Calculated properties

[r2SCAN+D3(BJ)+SOC] Lu5Si3 [P6_3/mcm]: density of electronic states g(E) within roughly 0.4 eV on either side of the Fermi level = 0.467 states/eV per atom
[r2SCAN meta-GGA] Ti8C3P2N3 [P-3m1]: density of electronic states g(E) within roughly 0.4 eV on either side of the Fermi level = 0.316 states/eV per atom
[r2SCAN meta-GGA] Pd2SnTe3Se3 [Cm]: density of electronic states g(E) within roughly 0.4 eV on either side of the Fermi level = 0.437 states/eV per atom
[r2SCAN+SOC] TaSi7C8 [Cm], neutral Ta-on-Si antisite defect (Ta_Si) (site 7 of 7), 32-atom cell: density of electronic states g(E) within roughly 0.4 eV on either side of the Fermi level = 0.215 states/eV per atom
[WC] Mg9La16Y2 [C2/m], close pair: density of electronic states g(E) within roughly 0.4 eV on either side of the Fermi level = 1.232 states/eV per atom
[HSE06 hybrid DFT] Au8Cu4Bi [C2/m], neutral Au monovacancy (V_Au) (site 2 of 4), 26-atom cell: density of electronic states g(E) within roughly 0.4 eV on either side of the Fermi level = 0.286 states/eV per atom
[HSE06 hybrid DFT] ScRh6P4 [P-6], Ag substituting for Rh (Ag_Rh) (11-fold site), 1 in 18: density of electronic states g(E) within roughly 0.4 eV on either side of the Fermi level = 0.300 states/eV per atom
[HSE06 hybrid DFT] La3Pt9ZnB2 [P-3m1], C substituting for B (C_B), 1 in 4: density of electronic states g(E) within roughly 0.4 eV on either side of the Fermi level = 0.174 states/eV per atom
[HSE06 hybrid DFT] AgCu6In [P-6m2], neutral Cu monovacancy (V_Cu) (site 1 of 2), 24-atom cell: density of electronic states g(E) within roughly 0.4 eV on either side of the Fermi level = 0.224 states/eV per atom
[DFT (PBEsol)] Zr2O [P-31m], neutral O vacancy (site 2 of 2), 27-atom cell (remark: doubtful: the average over energy may be far from the value at the Fermi level itself, and can even change the other way): density of electronic states g(E) within roughly 0.4 eV on either side of the Fermi level = 0.551 states/eV per atom
[TM] Al2In2BN2As3 [Pm]: density of electronic states g(E) within roughly 0.4 eV on either side of the Fermi level = 0.157 states/eV per atom
[r2SCAN meta-GGA] Ba4Au3Al [Pmm2], neutral Al-on-Au antisite defect (Al_Au) (site 1 of 3), 32-atom cell: density of electronic states g(E) within roughly 0.4 eV on either side of the Fermi level = 0.781 states/eV per atom
[rVV10] NbSnPtS6 [P3m1], neutral Sn interstitial, 36-atom cell: density of electronic states g(E) within roughly 0.4 eV on either side of the Fermi level = 0.287 states/eV per atom
[MVS] Ta2MoCo8Ni [P3m1], neutral Ta monovacancy (V_Ta) (next to 10 Co, 3 Ni and 3 Ta), 36-atom cell: density of electronic states g(E) within roughly 0.4 eV on either side of the Fermi level = 1.113 states/eV per atom, near-EF spin polarization = -42.61 %, total spin moment ms of the cell = 43.64 μ_B, maximum local spin moment = 2.148 μ_B
[DFT (PBEsol)] Sc3Pd2NiSn3 [P-62m], neutral Sc monovacancy (V_Sc), 27-atom cell: density of electronic states g(E) within roughly 0.4 eV on either side of the Fermi level = 0.434 states/eV per atom
[r2SCAN meta-GGA] Ti3Al2 [R-3m]: density of electronic states g(E) within roughly 0.4 eV on either side of the Fermi level = 0.625 states/eV per atom, near-EF spin polarization = -10.36 %, maximum local spin moment = 0.848 μ_B
[r2SCAN meta-GGA] Zr4FeGa [P4/mcc]: density of electronic states g(E) within roughly 0.4 eV on either side of the Fermi level = 1.088 states/eV per atom
[DFT-LDA] Mg4Ag3In [P4/mmm], Tl substituting for In, 1 in 4: density of electronic states g(E) within roughly 0.4 eV on either side of the Fermi level = 0.264 states/eV per atom
[DFT (PBEsol)] MoPt6Ni5 [Cmmm], neutral Pt vacancy (next to 2 Mo, 6 Ni and 4 Pt), 36-atom cell: density of electronic states g(E) within roughly 0.4 eV on either side of the Fermi level = 1.208 states/eV per atom, near-EF spin polarization = -20.85 %, total spin moment ms of the cell = 6.431 μ_B, maximum local spin moment = 0.545 μ_B
[vdW-DF-cx] RuO2 [Pa-3]: density of electronic states g(E) within roughly 0.4 eV on either side of the Fermi level = 0.543 states/eV per atom
[r2SCAN meta-GGA] CoAl5 [P-3m1]: density of electronic states g(E) within roughly 0.4 eV on either side of the Fermi level = 0.435 states/eV per atom, near-EF spin polarization = -21.56 %, maximum local spin moment = 0.989 μ_B
[r2SCAN meta-GGA] Sc5Ir3 [P6_3/mcm], neutral Sc-on-Ir antisite defect (Sc_Ir), 32-atom cell: density of electronic states g(E) within roughly 0.4 eV on either side of the Fermi level = 0.839 states/eV per atom
[HSE06 hybrid DFT] Ba2FeWO6 double perovskite [Fm-3m], Bi substituting for Fe (Bi_Fe), 1 in 4: density of electronic states g(E) within roughly 0.4 eV on either side of the Fermi level = 0.082 states/eV per atom, near-EF spin polarization = -94.50 %, total spin moment ms of the cell = 11 μ_B, maximum local spin moment = 3.611 μ_B
[r2SCAN+SOC] V3W5 [Im-3m]: density of electronic states g(E) within roughly 0.4 eV on either side of the Fermi level = 0.609 states/eV per atom
[r2SCAN meta-GGA] Zr10AlSn5 [Amm2], far pair: density of electronic states g(E) within roughly 0.4 eV on either side of the Fermi level = 0.564 states/eV per atom, defect pairing energy (negative when pairing is favourable) = 0.034 eV
[rVV10] Pt2S3 [C2/m], P substituting for S (P_S) (site 3 of 3), 1 in 18: density of electronic states g(E) within roughly 0.4 eV on either side of the Fermi level = 0.262 states/eV per atom
[rVV10] ZrNbTe4 [P-3m1], Ta substituting for Nb (Ta_Nb), 1 in 4: density of electronic states g(E) within roughly 0.4 eV on either side of the Fermi level = 0.523 states/eV per atom
[r2SCAN meta-GGA] Ti2Si [P31m], neutral Ti monovacancy (V_Ti) (11-fold site), 27-atom cell: density of electronic states g(E) within roughly 0.4 eV on either side of the Fermi level = 0.799 states/eV per atom
[HSEsol] B20 NiSi, Ag substituting for Si (Ag_Si), 1 in 16: density of electronic states g(E) within roughly 0.4 eV on either side of the Fermi level = 0.204 states/eV per atom
[optPBE-vdW] PtPdNi6 [P4/mmm], Mn substituting for Pd (Mn_Pd), 1 in 4: density of electronic states g(E) within roughly 0.4 eV on either side of the Fermi level = 1.498 states/eV per atom, near-EF spin polarization = -47.27 %, total spin moment ms of the cell = 20.77 μ_B, maximum local spin moment = 3.317 μ_B
[r2SCAN+rVV10] Co2WSiGe [Cmcm]: density of electronic states g(E) within roughly 0.4 eV on either side of the Fermi level = 0.688 states/eV per atom, formation energy referenced to the I4/mmm phases of Co2WSi2 and Co2WGe2 = 8.456 meV per atom
[HSE12] Mo3VSe7Te [Cm]: density of electronic states g(E) within roughly 0.4 eV on either side of the Fermi level = 0.279 states/eV per atom